Calculations on adsorbed atomic Cl on the (110) surface of W (Im-3m) (step-site Cl bonded to 2 edge W, non-reconstructed (5 4 -1) slab, steps ∥ [1-11], 11.6 Å terraces, 8.2 Å of step per adsorbate) with PBEsol (remark: converged only to about 0.04 eV) yield a change in the work function from the clean surface's of 0.00 eV.

With PBEsol, we obtain for adsorbed atomic B on the (111) surface of Cu (Fm-3m) (unreconstructed, with the B step (close-packed, with a triangular microfacet), on the vicinal (332) surface with terraces 11.7 Å wide, one B per 7.6 Å of step, with B in the terrace's middle, in an fcc hollow, bonded to 3 Cu of the terrace) (remark: converged only to about 0.04 eV) a change in the work function from the clean surface's of 0.13 eV.

With PBEsol, we obtain for the solute Si on the (111) surface of Co (Fm-3m) (unreconstructed stepped (332) surface, 11.3 Å wide terraces, close-packed B steps with triangular microfacets, one first-layer Co at the terrace center replaced by Si every 7.3 Å parallel to the step) (remark: converged only to about 0.04 eV) a change in the work function from the clean surface's of 0.00 eV.

With PBEsol, we obtain for the solute Pd on the (110) surface of Mo (Im-3m) (one terrace-adsorbed Pd atom per 8.1 Å of ledge, on an unreconstructed vicinal (5 4 -1) face with ledges along [1-11] and terraces 11.5 Å across) (remark: converged only to about 0.04 eV) a change in the work function from the clean surface's of -0.21 eV.

With PBEsol, we obtain for the solute W on the (0001) surface of Ru (P63/mmc) (unreconstructed vicinal (01-19) surface, close-packed A-type step (square microfacet), alternating A and B steps, average terrace width 10.5 Å, one W per 8.1 Å of step length, W adatom at an hcp hollow site on the terrace) (remark: converged only to about 0.04 eV) a change in the work function from the clean surface's of -0.29 eV.

Calculations on adsorbed atomic Cu on the (100) surface of NTi (Fm-3m) (unreconstructed (501), [010]-oriented steps, w = 10.5 Å, step-site Cu at 1 per 8.4 Å of step, coordination 1 N(edge) + 1 N(foot) + 1 Ti(subsurface) + 2 Ti(edge)) with PBEsol (remark: converged only to about 0.04 eV) yield a change in the work function from the clean surface's of 0.37 eV.